crystal & space group & case & functional & remark & ΔE$_{f}$ [eV/atom] \\
\hline
MgCdGe2P4 & R3m & 1 + 1 superlattice & AM05 & doubtful: it includes the strain energy of another functional's geometry & -0.02 \\
BiLiSrTe$_{3}$ & P2$_{1}$/m, #11 & - & PET-OMAD-S (machine-learned potential) & - & -0.88 \\
Co$_{4}$NbTi & F-43m, #216 & superlattice period 1 + 1 & SevenNet-0 (machine-learned potential) & - & -0.26 \\
Ca6SnGeO2 & Pmma & 2 + 2 superlattice & SevenNet-l3i5+D3(BJ) (machine-learned potential) & - & -1.71 \\
Zr$_{4}$S$_{5}$Se$_{2}$Te & P3m1, #156 & - & r2SCAN+D3(BJ) & - & -1.68 \\
AgNi$_{4}$Hf & F-43m, #216 & - & PET-OMat-S (machine-learned potential) & - & -0.34 \\
molybdenum phosphide & P6$_{3}$/mmc, #194 & - & RPA@r2SCAN & - & -0.62 \\
Ga$_{2}$Au$_{2}$Ba & P4/nmm, #129 & - & hybrid DFT (HSE06) & doubtful: it includes the strain energy of another functional's geometry & -0.58 \\